Relaxed structures from a DFT study of C on S's site in WS2 (P63/mmc)

They can include metastable forms and reference structures, such as a clean host or a free molecule. Learned potentials proposed many of the starting structures, and made any amorphous part.

A periodic cell (1 C, 79 S and 40 W atoms, charge -2), relaxed in HSE06:
120
Lattice="6.306 -10.9223 0 3.153 0 12.323 -11.0355 -8.1917 0" pbc="T T T"
S 3.149 -12.743 1.372
S -3.15 -18.2 1.541
S -4.734 -15.475 1.54
S -1.574 -15.468 1.54
S -6.312 -12.746 1.544
S -3.154 -12.746 1.54
S 0.005 -12.736 1.539
S -7.889 -10.013 1.539
S -4.738 -10.015 1.543
S -1.584 -10.011 1.541
S 1.57 -10.021 1.538
S 4.727 -10.022 1.537
S -6.308 -7.279 1.54
S -3.155 -7.287 1.541
S 0 -7.281 1.534
S 3.148 -7.288 1.54
S -4.723 -4.548 1.537
S -1.588 -4.55 1.538
S 1.568 -4.55 1.54
S -0.011 -1.814 1.537
W -4.725 -17.295 3.09
W -1.575 -17.288 3.094
W -6.312 -14.569 3.095
W -3.156 -14.565 3.095
W 0.006 -14.558 3.089
W 1.665 -11.884 3.074
W 4.636 -11.885 3.072
W -7.89 -11.833 3.095
W -4.731 -11.837 3.096
W -1.582 -11.826 3.091
W -9.459 -9.094 3.091
W -6.315 -9.101 3.096
W -3.158 -9.104 3.094
W -0.011 -9.098 3.091
W 3.15 -9.111 3.088
W -4.727 -6.377 3.091
W -1.579 -6.381 3.09
W 1.573 -6.373 3.094
W -0.01 -3.637 3.088
W -3.155 -3.536 3.072
C 3.15 -12.743 4.148
S -3.156 -18.203 4.643
S -4.735 -15.481 4.649
S -1.568 -15.466 4.646
S -6.312 -12.746 4.646
S -3.149 -12.746 4.65
S 0.039 -12.73 4.636
S 1.582 -10.051 4.636
S 4.717 -10.055 4.635
S -7.895 -10.012 4.65
S -4.736 -10.014 4.647
S -1.578 -10.013 4.644
S -6.305 -7.274 4.649
S -3.154 -7.28 4.643
S 3.148 -7.294 4.645
S -4.7 -4.521 4.635
S -1.61 -4.524 4.635
S 1.562 -4.547 4.644
S -0.045 -1.808 4.634
S -0.001 -7.281 4.652
S -1.574 -17.293 7.684
S -3.152 -14.563 7.687
S 0.002 -14.562 7.683
S 3.154 -14.558 7.675
S -4.729 -11.833 7.689
S -1.576 -11.833 7.685
S 1.58 -11.835 7.677
S 4.727 -11.835 7.675
S -6.304 -9.102 7.686
S -3.153 -9.103 7.686
S 0 -9.104 7.683
S 3.154 -9.103 7.68
S 6.308 -9.101 7.682
S -4.728 -6.371 7.684
S -1.576 -6.372 7.682
S 1.578 -6.373 7.683
S 4.731 -6.372 7.686
S 0 -3.64 7.679
S 3.155 -3.642 7.685
S 1.577 -0.91 7.682
W -1.574 -15.473 9.24
W 1.581 -15.471 9.236
W -3.151 -12.743 9.241
W 0.004 -12.742 9.237
W 3.155 -12.743 9.235
W -4.729 -10.012 9.242
W -1.575 -10.013 9.24
W 1.578 -10.014 9.235
W 4.731 -10.014 9.233
W 7.884 -10.012 9.237
W -6.304 -7.281 9.24
W -3.152 -7.281 9.239
W 0.001 -7.282 9.237
W 3.154 -7.284 9.238
W 6.307 -7.283 9.241
W 1.576 -4.551 9.236
W 4.729 -4.552 9.242
W -1.576 -4.55 9.232
W -0.001 -1.82 9.235
W 3.153 -1.821 9.238
S -1.575 -17.294 10.794
S -3.151 -14.565 10.795
S 0.005 -14.562 10.792
S 3.157 -14.562 10.791
S -4.729 -11.833 10.796
S -1.572 -11.833 10.794
S 1.58 -11.833 10.791
S 4.73 -11.832 10.789
S -6.307 -9.101 10.795
S -3.151 -9.101 10.795
S 0.003 -9.102 10.792
S 3.155 -9.105 10.791
S 6.306 -9.105 10.793
S -4.727 -6.368 10.793
S -1.574 -6.368 10.791
S 1.577 -6.371 10.792
S 4.73 -6.374 10.795
S -0.001 -3.641 10.789
S 3.151 -3.64 10.794
S 1.576 -0.91 10.791

The perfect supercell (80 S and 40 W atoms), relaxed in HSE06:
120
Lattice="6.306 -10.9223 0 3.153 0 12.323 -11.0355 -8.1917 0" pbc="T T T"
S -3.157 -18.204 1.527
S -4.733 -15.473 1.527
S -1.58 -15.473 1.527
S -6.31 -12.743 1.527
S -3.157 -12.743 1.527
S -0.004 -12.743 1.527
S 3.149 -12.743 1.527
S -7.886 -10.012 1.527
S -4.733 -10.012 1.527
S -1.58 -10.012 1.527
S 1.573 -10.012 1.527
S 4.726 -10.012 1.527
S -6.31 -7.281 1.527
S -3.157 -7.281 1.527
S -0.004 -7.281 1.527
S 3.149 -7.281 1.527
S -4.733 -4.551 1.527
S -1.58 -4.551 1.527
S 1.573 -4.551 1.527
S -0.004 -1.82 1.527
W -4.733 -17.293 3.081
W -1.58 -17.293 3.081
W -6.309 -14.563 3.081
W -3.156 -14.563 3.081
W -0.003 -14.563 3.081
W -7.886 -11.832 3.081
W -4.733 -11.832 3.081
W -1.58 -11.832 3.081
W 1.573 -11.832 3.081
W 4.726 -11.832 3.081
W -9.462 -9.102 3.081
W -6.309 -9.102 3.081
W -3.156 -9.102 3.081
W -0.003 -9.102 3.081
W 3.15 -9.102 3.081
W -4.733 -6.371 3.081
W -1.58 -6.371 3.081
W 1.573 -6.371 3.081
W -3.156 -3.641 3.081
W -0.003 -3.641 3.081
S -3.156 -18.204 4.635
S -4.733 -15.473 4.635
S -1.58 -15.473 4.635
S -6.309 -12.742 4.635
S -3.156 -12.742 4.635
S -0.003 -12.742 4.635
S 3.15 -12.742 4.635
S -7.886 -10.012 4.635
S -4.733 -10.012 4.635
S -1.58 -10.012 4.635
S 1.573 -10.012 4.635
S 4.726 -10.012 4.635
S -6.309 -7.281 4.635
S -3.156 -7.281 4.635
S -0.003 -7.281 4.635
S 3.15 -7.281 4.635
S -4.733 -4.551 4.635
S -1.58 -4.551 4.635
S 1.573 -4.551 4.635
S -0.003 -1.82 4.635
S -1.573 -17.294 7.688
S -3.15 -14.563 7.688
S 0.003 -14.563 7.688
S 3.156 -14.563 7.688
S -4.726 -11.833 7.688
S -1.573 -11.833 7.688
S 1.58 -11.833 7.688
S 4.733 -11.833 7.688
S -6.303 -9.102 7.688
S -3.15 -9.102 7.688
S 0.003 -9.102 7.688
S 3.156 -9.102 7.688
S 6.309 -9.102 7.688
S -4.726 -6.372 7.688
S -1.573 -6.372 7.688
S 1.58 -6.372 7.688
S 4.733 -6.372 7.688
S 0.003 -3.641 7.688
S 3.156 -3.641 7.688
S 1.58 -0.91 7.688
W -1.573 -15.474 9.242
W 1.58 -15.473 9.242
W -3.15 -12.743 9.242
W 0.003 -12.743 9.242
W 3.156 -12.743 9.242
W -4.726 -10.012 9.242
W -1.573 -10.012 9.242
W 1.58 -10.012 9.242
W 4.733 -10.012 9.242
W 7.886 -10.012 9.242
W -6.303 -7.282 9.242
W -3.15 -7.282 9.242
W 0.003 -7.282 9.242
W 3.156 -7.282 9.242
W 6.309 -7.282 9.242
W -1.573 -4.551 9.242
W 1.58 -4.551 9.242
W 4.733 -4.551 9.242
W 0.003 -1.821 9.242
W 3.156 -1.821 9.242
S -1.573 -17.294 10.796
S -3.149 -14.563 10.796
S 0.004 -14.563 10.796
S 3.157 -14.563 10.796
S -4.726 -11.833 10.796
S -1.573 -11.833 10.796
S 1.58 -11.833 10.796
S 4.733 -11.833 10.796
S -6.302 -9.102 10.796
S -3.149 -9.102 10.796
S 0.004 -9.102 10.796
S 3.157 -9.102 10.796
S 6.31 -9.102 10.796
S -4.726 -6.371 10.796
S -1.573 -6.371 10.796
S 1.58 -6.371 10.796
S 4.733 -6.371 10.796
S 0.004 -3.641 10.796
S 3.157 -3.641 10.796
S 1.58 -0.91 10.796

A periodic cell (1 C, 79 S and 40 W atoms, charge -1, net moment 1 μB), relaxed in HSE06:
120
Lattice="6.306 -10.9223 0 3.153 0 12.323 -11.0355 -8.1917 0" pbc="T T T"
S 3.147 -12.743 1.41
S -3.161 -18.206 1.543
S -4.736 -15.474 1.542
S -1.588 -15.477 1.538
S -6.307 -12.74 1.545
S -3.157 -12.744 1.545
S -0.012 -12.747 1.528
S -7.886 -10.011 1.544
S -4.733 -10.01 1.548
S -1.58 -10.011 1.545
S 1.571 -10.003 1.528
S 4.723 -10.005 1.526
S -6.312 -7.281 1.545
S -3.157 -7.28 1.545
S -0.003 -7.28 1.542
S 3.149 -7.276 1.536
S -4.742 -4.555 1.528
S -1.574 -4.555 1.528
S 1.578 -4.552 1.537
S 0.001 -1.825 1.527
W -4.741 -17.298 3.09
W -1.584 -17.294 3.096
W -6.311 -14.563 3.096
W -3.159 -14.566 3.097
W -0.006 -14.564 3.085
W 1.621 -11.86 3.055
W 4.675 -11.861 3.054
W -7.887 -11.832 3.096
W -4.731 -11.832 3.1
W -1.574 -11.835 3.092
W -9.471 -9.104 3.091
W -6.312 -9.1 3.1
W -3.155 -9.1 3.098
W 0.001 -9.102 3.092
W 3.148 -9.101 3.083
W -4.733 -6.364 3.092
W -1.579 -6.365 3.092
W 1.574 -6.37 3.094
W -3.157 -3.584 3.055
W -0.003 -3.641 3.084
C 3.148 -12.743 4.095
S -3.167 -18.208 4.645
S -4.739 -15.481 4.649
S -1.577 -15.472 4.647
S 0.039 -12.742 4.632
S 4.703 -10.05 4.631
S -7.895 -10.011 4.65
S -1.571 -10.015 4.646
S 1.593 -10.048 4.632
S -3.155 -7.271 4.646
S -0.002 -7.279 4.648
S 3.148 -7.288 4.645
S -4.712 -4.514 4.632
S -1.602 -4.515 4.632
S 1.567 -4.548 4.645
S -0.049 -1.819 4.631
S -6.31 -12.743 4.65
S -3.148 -12.745 4.65
S -4.732 -10.01 4.652
S -6.309 -7.273 4.65
S -1.575 -17.293 7.686
S -3.152 -14.562 7.688
S 0.001 -14.562 7.685
S 3.153 -14.559 7.681
S -4.729 -11.832 7.689
S -1.576 -11.832 7.687
S 1.58 -11.835 7.682
S 4.726 -11.835 7.681
S -6.305 -9.102 7.688
S -3.153 -9.102 7.688
S 0 -9.103 7.686
S 3.153 -9.103 7.683
S 6.306 -9.101 7.685
S -4.729 -6.371 7.686
S -1.577 -6.372 7.685
S 1.577 -6.372 7.685
S 4.73 -6.371 7.687
S -0.001 -3.64 7.683
S 3.154 -3.641 7.686
S 1.577 -0.91 7.685
W -1.575 -15.473 9.241
W 1.578 -15.472 9.238
W -3.152 -12.742 9.242
W 0.002 -12.742 9.239
W 3.153 -12.743 9.24
W -4.729 -10.012 9.243
W -1.576 -10.012 9.241
W 1.577 -10.014 9.238
W 4.729 -10.013 9.237
W 7.883 -10.012 9.239
W -6.305 -7.281 9.241
W -3.152 -7.281 9.241
W 0 -7.282 9.239
W 3.153 -7.282 9.239
W 6.306 -7.282 9.241
W -1.577 -4.55 9.237
W 1.576 -4.551 9.238
W 4.73 -4.551 9.242
W -0.001 -1.82 9.238
W 3.153 -1.82 9.24
S -1.576 -17.293 10.795
S -3.152 -14.564 10.796
S 0.002 -14.562 10.794
S 3.155 -14.563 10.793
S -4.729 -11.833 10.797
S -1.574 -11.832 10.796
S 1.578 -11.832 10.794
S 4.729 -11.831 10.792
S -6.306 -9.101 10.796
S -3.151 -9.101 10.796
S 0.003 -9.102 10.794
S 3.154 -9.103 10.793
S 6.306 -9.103 10.793
S -4.728 -6.37 10.795
S -1.575 -6.37 10.793
S 1.577 -6.371 10.794
S 4.729 -6.372 10.795
S 0 -3.641 10.791
S 3.152 -3.641 10.795
S 1.576 -0.91 10.792

A periodic cell (1 C, 79 S and 40 W atoms), relaxed in HSE06:
120
Lattice="6.306 -10.9223 0 3.153 0 12.323 -11.0355 -8.1917 0" pbc="T T T"
S -3.153 -18.205 1.521
S -4.729 -15.474 1.524
S -1.576 -15.473 1.525
S -6.305 -12.744 1.525
S -3.152 -12.743 1.527
S 0 -12.743 1.526
S 3.157 -12.742 1.521
S -7.882 -10.013 1.523
S -4.729 -10.014 1.527
S -1.577 -10.014 1.527
S 1.577 -10.014 1.523
S 4.729 -10.018 1.52
S -6.305 -7.283 1.525
S -3.153 -7.283 1.526
S 0 -7.283 1.524
S 3.153 -7.283 1.523
S -4.729 -4.552 1.525
S -1.577 -4.552 1.522
S 1.576 -4.553 1.522
S -0.004 -1.819 1.52
W -4.73 -17.295 3.075
W -1.576 -17.295 3.077
W -6.306 -14.564 3.077
W -3.153 -14.564 3.08
W 0.001 -14.564 3.079
W -7.882 -11.834 3.076
W -4.729 -11.834 3.081
W -1.575 -11.834 3.081
W 1.579 -11.834 3.077
W 4.73 -11.833 3.079
W -9.46 -9.103 3.075
W -6.305 -9.103 3.078
W -3.152 -9.103 3.081
W 0.001 -9.103 3.078
W 3.155 -9.104 3.075
W -4.728 -6.372 3.079
W -1.575 -6.372 3.078
W 1.577 -6.373 3.077
W -3.151 -3.64 3.077
W 0 -3.641 3.074
S -3.153 -18.204 4.629
S -4.73 -15.476 4.632
S -1.576 -15.475 4.633
S -6.307 -12.745 4.633
S -3.153 -12.745 4.635
S 0.003 -12.744 4.633
S 3.154 -12.744 4.632
S -7.882 -10.014 4.629
S -4.73 -10.013 4.635
S -1.575 -10.013 4.635
S 1.579 -10.014 4.631
S 4.73 -10.012 4.631
S -6.306 -7.282 4.632
S -3.151 -7.282 4.633
S 0.001 -7.282 4.632
S 3.154 -7.284 4.631
S -4.727 -4.551 4.632
S -1.575 -4.551 4.631
S 1.576 -4.552 4.63
S 0 -1.823 4.629
S 1.583 -0.91 7.579
S -1.551 -17.284 7.692
S -3.149 -14.57 7.711
S 0.011 -14.562 7.709
S 3.168 -14.559 7.707
S -4.729 -11.834 7.711
S -1.577 -11.838 7.71
S 1.575 -11.835 7.708
S 4.718 -11.823 7.69
S -6.282 -9.091 7.692
S -3.145 -9.103 7.709
S -0.001 -9.109 7.705
S 3.144 -9.102 7.698
S 6.293 -9.094 7.692
S -4.709 -6.363 7.7
S -1.568 -6.376 7.705
S 1.579 -6.386 7.698
S 4.731 -6.376 7.708
S 0.008 -3.661 7.69
S 3.158 -3.662 7.691
W 4.724 -10.009 9.249
W 7.889 -10.044 9.216
W -6.287 -7.275 9.25
W 1.582 -4.564 9.248
W 0.033 -1.805 9.216
W 3.132 -1.806 9.217
W -1.564 -15.482 9.257
W 1.592 -15.469 9.259
W -3.154 -12.748 9.263
W 0.003 -12.745 9.264
W 3.164 -12.734 9.255
W -4.73 -10.005 9.257
W -1.574 -10.017 9.263
W 1.576 -10.014 9.259
W -3.143 -7.28 9.26
W 0.005 -7.288 9.258
W 3.153 -7.287 9.257
W 6.304 -7.293 9.257
W -1.558 -4.552 9.253
W 4.723 -4.555 9.256
C 1.583 -0.911 10.146
S -1.578 -17.325 10.793
S -3.149 -14.577 10.811
S 0.01 -14.569 10.814
S 3.175 -14.556 10.809
S -4.736 -11.831 10.811
S -1.577 -11.838 10.817
S 1.585 -11.833 10.813
S 4.767 -11.827 10.792
S -6.331 -9.095 10.793
S -3.152 -9.101 10.814
S 0.002 -9.106 10.815
S 3.154 -9.105 10.811
S 6.321 -9.135 10.793
S -4.717 -6.367 10.812
S -1.564 -6.369 10.812
S 1.58 -6.376 10.81
S 4.729 -6.377 10.811
S 0.029 -3.618 10.792
S 3.136 -3.619 10.793

A periodic cell (1 C, 79 S and 40 W atoms, charge -1, net moment 1 μB), relaxed in HSE06:
120
Lattice="6.306 -10.9223 0 3.153 0 12.323 -11.0355 -8.1917 0" pbc="T T T"
S -3.154 -18.206 1.516
S -4.73 -15.474 1.518
S -1.577 -15.474 1.52
S -6.305 -12.744 1.519
S -3.153 -12.744 1.522
S 0 -12.744 1.52
S 3.155 -12.742 1.515
S -7.883 -10.013 1.518
S -4.729 -10.013 1.521
S -1.577 -10.014 1.522
S 1.576 -10.014 1.518
S 4.728 -10.018 1.514
S -6.306 -7.282 1.519
S -3.154 -7.283 1.521
S -0.001 -7.283 1.519
S 3.153 -7.283 1.518
S -4.73 -4.552 1.519
S -1.578 -4.552 1.517
S 1.576 -4.552 1.517
S -0.004 -1.819 1.514
W -4.731 -17.296 3.07
W -1.577 -17.295 3.072
W -6.306 -14.564 3.073
W -3.154 -14.565 3.074
W 0 -14.564 3.074
W -7.883 -11.834 3.072
W -4.73 -11.834 3.075
W -1.576 -11.834 3.076
W 1.578 -11.834 3.072
W 4.729 -11.833 3.073
W -9.461 -9.103 3.071
W -6.306 -9.103 3.073
W -3.153 -9.103 3.076
W 0.001 -9.103 3.074
W 3.154 -9.104 3.071
W -4.73 -6.372 3.074
W -1.576 -6.372 3.073
W 1.577 -6.372 3.072
W -3.153 -3.64 3.071
W -0.001 -3.641 3.069
S -3.155 -18.204 4.624
S -4.73 -15.476 4.627
S -1.577 -15.475 4.628
S -6.307 -12.744 4.628
S -3.153 -12.745 4.63
S 0.002 -12.744 4.629
S 3.154 -12.744 4.627
S -7.883 -10.014 4.625
S -4.731 -10.013 4.629
S -1.575 -10.013 4.63
S 1.578 -10.014 4.627
S 4.73 -10.013 4.626
S -6.307 -7.282 4.628
S -3.153 -7.281 4.629
S 0.001 -7.282 4.628
S 3.153 -7.284 4.627
S -4.728 -4.551 4.628
S -1.576 -4.55 4.626
S 1.576 -4.551 4.626
S -0.001 -1.822 4.625
S 1.582 -0.91 7.566
S -1.564 -17.29 7.684
S -3.149 -14.565 7.701
S 0.006 -14.564 7.701
S 3.161 -14.562 7.699
S -4.726 -11.834 7.701
S -1.572 -11.835 7.704
S 1.581 -11.834 7.7
S 4.728 -11.828 7.683
S -6.294 -9.098 7.684
S -3.149 -9.101 7.701
S 0.002 -9.105 7.701
S 3.152 -9.102 7.693
S 6.303 -9.098 7.684
S -4.718 -6.368 7.694
S -1.569 -6.371 7.698
S 1.581 -6.377 7.693
S 4.733 -6.373 7.698
S 3.159 -3.65 7.684
S 0.007 -3.648 7.682
W -1.572 -15.48 9.248
W 3.165 -12.74 9.247
W 7.888 -10.07 9.211
W -4.731 -10.01 9.248
W 4.734 -10.012 9.24
W -6.299 -7.281 9.241
W 3.156 -7.284 9.25
W 6.309 -7.288 9.248
W 1.582 -4.552 9.239
W 4.729 -4.551 9.248
W -1.564 -4.546 9.246
W 0.055 -1.792 9.21
W 3.109 -1.793 9.211
W 1.585 -15.473 9.252
W -3.151 -12.745 9.254
W 0.007 -12.745 9.256
W -1.575 -10.012 9.256
W 1.581 -10.013 9.252
W -3.146 -7.279 9.253
W 0.006 -7.281 9.252
C 1.583 -0.91 10.251
S -1.593 -17.331 10.788
S -3.15 -14.574 10.803
S 0.004 -14.572 10.806
S 3.168 -14.559 10.801
S -4.734 -11.83 10.802
S -1.573 -11.835 10.808
S 1.591 -11.834 10.806
S 4.779 -11.834 10.787
S -6.344 -9.103 10.788
S -3.157 -9.1 10.806
S 0.005 -9.101 10.806
S 3.164 -9.105 10.802
S 6.333 -9.138 10.788
S -4.728 -6.373 10.802
S -1.566 -6.363 10.805
S 1.583 -6.365 10.801
S 4.732 -6.373 10.804
S 0.027 -3.603 10.787
S 3.138 -3.605 10.788

The perfect supercell (80 S and 40 W atoms), relaxed in DD-r2SCAN:
120
Lattice="6.306 -10.9223 0 3.153 0 12.323 -11.0355 -8.1917 0" pbc="T T T"
S -3.16 -18.204 1.523
S -4.736 -15.473 1.523
S -1.583 -15.473 1.523
S -6.313 -12.743 1.523
S -3.16 -12.743 1.523
S -0.007 -12.743 1.523
S 3.146 -12.743 1.523
S -7.889 -10.012 1.523
S -4.736 -10.012 1.523
S -1.583 -10.012 1.523
S 1.57 -10.012 1.523
S 4.723 -10.012 1.523
S -6.313 -7.281 1.523
S -3.16 -7.281 1.523
S -0.007 -7.281 1.523
S 3.146 -7.281 1.523
S -4.736 -4.551 1.523
S -1.583 -4.551 1.523
S 1.57 -4.551 1.523
S -0.007 -1.82 1.523
W -4.736 -17.293 3.081
W -1.583 -17.293 3.081
W -6.312 -14.563 3.081
W -3.159 -14.563 3.081
W -0.006 -14.563 3.081
W -7.889 -11.832 3.081
W -4.736 -11.832 3.081
W -1.583 -11.832 3.081
W 1.57 -11.832 3.081
W 4.723 -11.832 3.081
W -9.465 -9.101 3.081
W -6.312 -9.101 3.081
W -3.159 -9.101 3.081
W -0.006 -9.101 3.081
W 3.147 -9.101 3.081
W -4.736 -6.371 3.081
W -1.583 -6.371 3.081
W 1.57 -6.371 3.081
W -3.159 -3.64 3.081
W -0.006 -3.64 3.081
S -3.159 -18.203 4.639
S -4.735 -15.473 4.639
S -1.582 -15.473 4.639
S -6.312 -12.742 4.639
S -3.159 -12.742 4.639
S -0.006 -12.742 4.639
S 3.147 -12.742 4.639
S -7.888 -10.012 4.639
S -4.735 -10.012 4.639
S -1.582 -10.012 4.639
S 1.571 -10.012 4.639
S 4.724 -10.012 4.639
S -6.312 -7.281 4.639
S -3.159 -7.281 4.639
S -0.006 -7.281 4.639
S 3.147 -7.281 4.639
S -4.735 -4.551 4.639
S -1.582 -4.551 4.639
S 1.571 -4.551 4.639
S -0.006 -1.82 4.639
S -1.571 -17.294 7.684
S -3.147 -14.563 7.684
S 0.006 -14.563 7.684
S 3.159 -14.563 7.684
S -4.724 -11.833 7.684
S -1.571 -11.833 7.684
S 1.582 -11.833 7.684
S 4.735 -11.833 7.684
S -6.3 -9.102 7.684
S -3.147 -9.102 7.684
S 0.006 -9.102 7.684
S 3.159 -9.102 7.684
S 6.312 -9.102 7.684
S -4.724 -6.372 7.684
S -1.571 -6.372 7.684
S 1.582 -6.372 7.684
S 4.735 -6.372 7.684
S 0.006 -3.641 7.684
S 3.159 -3.641 7.684
S 1.582 -0.911 7.684
W -1.57 -15.474 9.242
W 1.583 -15.474 9.242
W -3.147 -12.743 9.242
W 0.006 -12.743 9.242
W 3.159 -12.743 9.242
W -4.723 -10.013 9.242
W -1.57 -10.013 9.242
W 1.583 -10.013 9.242
W 4.736 -10.013 9.242
W 7.889 -10.013 9.242
W -6.3 -7.282 9.242
W -3.147 -7.282 9.242
W 0.006 -7.282 9.242
W 3.159 -7.282 9.242
W 6.312 -7.282 9.242
W -1.57 -4.551 9.242
W 1.583 -4.551 9.242
W 4.736 -4.551 9.242
W 0.006 -1.821 9.242
W 3.159 -1.821 9.242
S -1.57 -17.294 10.8
S -3.146 -14.563 10.8
S 0.007 -14.563 10.8
S 3.16 -14.563 10.8
S -4.723 -11.833 10.8
S -1.57 -11.833 10.8
S 1.583 -11.833 10.8
S 4.736 -11.833 10.8
S -6.299 -9.102 10.8
S -3.146 -9.102 10.8
S 0.007 -9.102 10.8
S 3.16 -9.102 10.8
S 6.313 -9.102 10.8
S -4.723 -6.371 10.8
S -1.57 -6.371 10.8
S 1.583 -6.371 10.8
S 4.736 -6.371 10.8
S 0.007 -3.641 10.8
S 3.16 -3.641 10.8
S 1.583 -0.91 10.8

The perfect supercell (80 S and 40 W atoms), relaxed in HISS:
120
Lattice="6.306 -10.9223 0 3.153 0 12.323 -11.0355 -8.1917 0" pbc="T T T"
S -3.156 -18.204 1.537
S -4.732 -15.473 1.537
S -1.579 -15.473 1.537
S -6.309 -12.743 1.537
S -3.156 -12.743 1.537
S -0.003 -12.743 1.537
S 3.15 -12.743 1.537
S -7.885 -10.012 1.537
S -4.732 -10.012 1.537
S -1.579 -10.012 1.537
S 1.574 -10.012 1.537
S 4.727 -10.012 1.537
S -6.309 -7.281 1.537
S -3.156 -7.281 1.537
S -0.003 -7.281 1.537
S 3.15 -7.281 1.537
S -4.732 -4.551 1.537
S -1.579 -4.551 1.537
S 1.574 -4.551 1.537
S -0.003 -1.82 1.537
W -4.732 -17.293 3.08
W -1.579 -17.293 3.08
W -6.309 -14.563 3.08
W -3.156 -14.563 3.08
W -0.003 -14.563 3.08
W -7.885 -11.832 3.08
W -4.732 -11.832 3.08
W -1.579 -11.832 3.08
W 1.574 -11.832 3.08
W 4.727 -11.832 3.08
W -9.462 -9.102 3.08
W -6.309 -9.102 3.08
W -3.156 -9.102 3.08
W -0.003 -9.102 3.08
W 3.15 -9.102 3.08
W -4.732 -6.371 3.08
W -1.579 -6.371 3.08
W 1.574 -6.371 3.08
W -3.156 -3.641 3.08
W -0.003 -3.641 3.08
S -3.156 -18.204 4.624
S -4.732 -15.473 4.624
S -1.579 -15.473 4.624
S -6.309 -12.742 4.624
S -3.156 -12.742 4.624
S -0.003 -12.742 4.624
S 3.15 -12.742 4.624
S -7.885 -10.012 4.624
S -4.732 -10.012 4.624
S -1.579 -10.012 4.624
S 1.574 -10.012 4.624
S 4.727 -10.012 4.624
S -6.309 -7.281 4.624
S -3.156 -7.281 4.624
S -0.003 -7.281 4.624
S 3.15 -7.281 4.624
S -4.732 -4.551 4.624
S -1.579 -4.551 4.624
S 1.574 -4.551 4.624
S -0.003 -1.82 4.624
S -1.574 -17.294 7.699
S -3.15 -14.563 7.699
S 0.003 -14.563 7.699
S 3.156 -14.563 7.699
S -4.727 -11.833 7.699
S -1.574 -11.833 7.699
S 1.579 -11.833 7.699
S 4.732 -11.833 7.699
S -6.303 -9.102 7.699
S -3.15 -9.102 7.699
S 0.003 -9.102 7.699
S 3.156 -9.102 7.699
S 6.309 -9.102 7.699
S -4.727 -6.372 7.699
S -1.574 -6.372 7.699
S 1.579 -6.372 7.699
S 4.732 -6.372 7.699
S 0.003 -3.641 7.699
S 3.156 -3.641 7.699
S 1.579 -0.91 7.699
W -1.574 -15.474 9.243
W 1.579 -15.473 9.243
W -3.15 -12.743 9.243
W 0.003 -12.743 9.243
W 3.156 -12.743 9.243
W -4.727 -10.012 9.243
W -1.574 -10.012 9.243
W 1.579 -10.012 9.243
W 4.732 -10.012 9.243
W 7.885 -10.012 9.243
W -6.303 -7.282 9.243
W -3.15 -7.282 9.243
W 0.003 -7.282 9.243
W 3.156 -7.282 9.243
W 6.309 -7.282 9.243
W -1.574 -4.551 9.243
W 1.579 -4.551 9.243
W 4.732 -4.551 9.243
W 0.003 -1.821 9.243
W 3.156 -1.821 9.243
S -1.574 -17.294 10.786
S -3.15 -14.563 10.786
S 0.003 -14.563 10.786
S 3.156 -14.563 10.786
S -4.727 -11.833 10.786
S -1.574 -11.833 10.786
S 1.579 -11.833 10.786
S 4.732 -11.833 10.786
S -6.303 -9.102 10.786
S -3.15 -9.102 10.786
S 0.003 -9.102 10.786
S 3.156 -9.102 10.786
S 6.309 -9.102 10.786
S -4.727 -6.371 10.786
S -1.574 -6.371 10.786
S 1.579 -6.371 10.786
S 4.732 -6.371 10.786
S 0.003 -3.641 10.786
S 3.156 -3.641 10.786
S 1.579 -0.91 10.786
